Calculated properties

compound, case, functional, remark, zinc-67 isotropic hyperfine constant [MHz], smallest-magnitude principal value of the ⁶⁷Zn hyperfine tensor [MHz], principal ⁶⁷Zn hyperfine coupling constant of intermediate magnitude [MHz], ⁶⁷Zn HFC tensor principal value of greatest magnitude [MHz]
amorphous InGaZnO4 of low density (5.53 g/cm³), "Zn atom (neighbours O at 1.94, 1.97, 2.04, 2.18 and 2.26 Å; nearest metal Zn at 2.81 Å; 4.53 Å from the defect) at an O vacancy (charge +1; the missing O was bonded to 1 In, 1 Ga and 1 Zn; nearest metals Ga at 1.9 Å, In at 2.1 Å, Zn at 2.7 Å, Zn at 2.8 Å and Zn at 3.4 Å)", LAK on r²SCAN geometries, not checked against measurements; a learned potential made the glass; it may ionize in a larger cell; the isotropic part lacks core polarization; this form is never the stable one in HSE06, 24.6, 23.5, 24.0, 26.5